According to r2SCAN with HSE06's shift, amorphous Sb43Ga17Ge10Se30 (remark: a learned potential made the glass; this method failed a lab check: Tauc gap, between like materials) has a calculated Tauc gap of 0.391 eV.